Calculated properties

According to r2SCAN, the perfect basal screw dislocation in AlN (P63mc) (Burgers vector 1/3⟨11-20⟩, line along ⟨11-20⟩, core structure: glide set, reconstructed with a double period, dipole array with cores 15 Å apart) (remark: this method missed its lab check) has a core energy above that of the lowest structure in r2SCAN of 0.460 eV/Å.
At the r2SCAN level, a Ga atom (bonded to 4 O; 3.57 Å from the defect) at interstitial H (charge -1; as H on metal; nearest metals Zn at 1.5 Å, Ga at 2.1 Å, In at 3.3 Å, Zn at 3.4 Å and Ga at 3.5 Å) in amorphous indium gallium zinc oxide with an atomic ratio of In:Ga:Zn = 1:2:1 (remark: not checked against measurements; a learned potential made the glass; usually not the lowest form at this charge; includes a lasting rearrangement of the glass; without the cell's charged background, about 0.2 eV higher per unit of positive charge; with the core hole its sign may differ) shows an initial-state Ga 1s binding-energy shift (relative to its element's mean in the defect-free film) of -0.14 eV and an initial-state Ga 1s binding-energy shift (relative to the same atom without the defect) of 0.13 eV.
According to PBEsol, monoclinic P21/c ZrO2 co-doped with La (12.5%) and Nb (12.5%) on the cation sublattice (fully relaxed Zr24La4Nb4O64 supercell, one special quasi-random structure) (remark: not checked against measurements) has a shortest edge of the pseudocubic cell of 5.176 Å, a middle edge of the pseudocubic cell of 5.276 Å and a longest edge of the pseudocubic cell of 5.326 Å.
At the r²SCAN-D4//ωB97X-D3(BJ) level, the capture of a free electron by vapor-phase SiH2(NSi2H6) with dissociation to SiH2⁻ + NSi2H6 (remark: not checked against measurements) shows a thermochemical threshold energy at 0 K of 2.45 eV.
According to r2SCAN, an isolated [111] nanowire with a diameter of 0.99 nm, made of cubic gold (Au) (Fm-3m, cubic) (31 atoms per unit cell) (remark: this method missed its lab check on elements' work functions) has a work function of 4.82 eV.
At the r²SCAN-D4//ωB97X-D3(BJ) level, ion-pair production in the gas phase (e + WH2F2 → WH2F⁺ + F⁻ + e) (remark: not checked against measurements; a ground state's spin is unsure) shows a thermochemical threshold energy at 0 K of 11.11 eV.
At the r²SCAN ΔSCF on r²SCAN+rVV10 geometries level, an F atom (in F5H5HfN3W; bonded to W) of the adsorbed product of the step Hf-N-H* + WF6 → Hf-N-WF5* + HF (earlier: HfCl4 binds at N-H and loses Cl as HCl, then NH3 replaces the grafted group's Cl with NH2, releasing HCl (three times)) on β-Si3N4 (0001) facet functionalized with NH2 at 6.0/nm² and NH at 6.0/nm² (adsorbed at an areal density of 0.67/nm²) (remark: not checked against measurements; the product may have lower forms) shows a core-level F 1s binding-energy shift (relative to F bonded to W in gaseous WF6) of -5.78 eV, an initial-state part of the F 1s shift (relative to F bonded to W in gaseous WF6) of -4.68 eV and a final-state (screening) part of the F 1s shift (relative to F bonded to W in gaseous WF6) of -1.10 eV.
At the ωB97M-V//ωB97X-D3(BJ) level, the gas-phase dissociative ionization e⁻ + GeH(OMe)2 → GeH(OMe)⁺ + OCH3 + 2 e⁻ (remark: not checked against measurements) shows a thermochemical threshold energy at 0 K of 10.80 eV.
According to r²SCAN with semicore states, an In atom (bonded to 5 O at 2.04 to 2.18 Å) in a-InZnO (In:Zn = 2:1) (non-defective cell, melt-quench realization 1) (remark: such values missed their lab check, which had only other elements; a learned potential made the glass) has a quadrupole coupling C_Q of ¹¹⁵In of 303 MHz.
At the r²SCAN+SOC level, hexagonal PbZr2C (P63/mmc, hexagonal) (crystal structure from r2SCAN) shows a product ρλ of resistivity and mean free path (constant mean free path, along a) of 11.0 ×10⁻¹⁶ Ω m², a product ρλ of resistivity and mean free path (constant mean free path, along c) of 47.2 ×10⁻¹⁶ Ω m² and a product ρλ of resistivity and mean free path (constant mean free path, from the conductivity's mean over directions) of 14.8 ×10⁻¹⁶ Ω m².
According to HSE06, nitrogen incorporated in place of oxygen in an amorphous oxide of In, Ga and Zn in the atomic ratio 1:3:2 (in place of an O atom that was bonded to Ga at 1.82 and 1.83 Å and Zn at 1.99 Å, Fermi level at the bottom of the conduction band, with 1/2 N2 and 1/2 O2 as references) (remark: a learned potential made the glass; not checked against measurements, and a related check on crystals missed; one site in one model) has a formation energy (charge +1) of 5.97 eV and a formation energy (charge -1) of 3.51 eV.
According to B2GP-PLYP-D3(BJ)//ωB97X-D3(BJ), the gas-phase dissociative ionization e⁻ + GaMe2(NCO) → GaMe2⁺ + NCO + 2 e⁻ (remark: not checked against measurements) has a thermochemical threshold energy at 0 K of 10.71 eV.
According to BEEF-vdW on rescaled rev-vdW-DF2 geometries, F substituting for one Mo atom at a depth of 5.2 Å in Mo(111) (F displaced from the lattice site after relaxation) (remark: the same calculation in rev-vdW-DF2 missed its lab check on pure metals) has a substitution energy (F taken from gaseous HF minus ½ H2, Mo returned to solid Mo) of 3.92 eV.
According to LAK on r²SCAN geometries, a Ga atom (bonded to 4 O; 3.78 Å from the defect) at an O vacancy holding two H (charge 0; as two H on metals; the missing O was bonded to 2 Ga and 1 Zn; nearest metals Ga at 1.7 Å, Ga at 1.9 Å, Zn at 2.0 Å, Zn at 3.8 Å and In at 3.9 Å) in amorphous InGaZnO4 (remark: such values missed their lab check; a learned potential made the glass) has a quadrupole coupling C_Q of ⁷¹Ga of 10.3 MHz.
According to HSE06 on r²SCAN geometries, an O atom (neighbours Ga at 1.85 Å (which has 6 O), Ga at 1.96 Å (5 O), In at 2.01 Å (5 O); 2.88 Å from the defect) at an O vacancy holding one H (charge -1; as H on metal; the missing O was bonded to 1 In and 2 Ga; nearest metals Ga at 1.9 Å, Ga at 2.1 Å, In at 2.2 Å, In at 3.5 Å and Ga at 3.7 Å) in a-InGaO (In:Ga = 1:1) (remark: such values missed their lab check; a learned potential made the glass; metals trap two of the electrons, and in HSE06 such forms are almost never as stable as charge +1) has a quadrupole coupling C_Q of ¹⁷O of 5.47 MHz and a field-gradient asymmetry η of 0.28.
According to LDA on r²SCAN+rVV10 geometries, a free-standing (01-11) film of 6 cation layers cut from hexagonal (P-3m1) La2O3 (indexed on a 3.9 × 3.9 × 6.1 Å cell, 2×1 cell, with 3 H2O taken up on each face per 55 Å² cell) (remark: the same calculation in r2SCAN+rVV10 missed its lab check) has a surface energy (mean of both faces, relative to the crystal and free H2O at 0 K) of -0.50 J/m2 and an energy change from the bare film (per H2O taken up, negative if favorable) of -1.546 eV.